Compound, Space group, Functional, Bulk modulus [GPa]
InAl3P2Bi2, Amm2, HSE06, 60